Simulation summary

[r²SCAN+D3(BJ)-ATM] GeAs₂ (Pbam, orthorhombic), nanosheet, 1 layer: directional harmonic mean hole mass ⟨1/m_h*⟩⁻¹ = 0.579 mₑ